DFT results

When phenakite-type LiZnAsO4 is calculated with r2SCAN, the C15 is -0.6 GPa.
We ran r2SCAN on SrLa2Zn6 (P6/mmm) and found that its C11 is 97.7 GPa, its C12 is 42.9 GPa, its C13 is 36.6 GPa, its C33 is 51.6 GPa and its C44 is 9.3 GPa.
We ran r2SCAN+rVV10 on K2Mo3As3 (P-6m2) and found that its C11 is 59.4 GPa, its C12 is 18.8 GPa, its C13 is 16.7 GPa, its C33 is 229 GPa and its C44 is 18.3 GPa.
When Ge(SO4)2 (R3) is calculated with r2SCAN, the C11 is 110 GPa, the C12 is 30.8 GPa, the C13 is 51.7 GPa, the C33 is 115 GPa, the C44 is 40.3 GPa and the C14 is -6.0 GPa.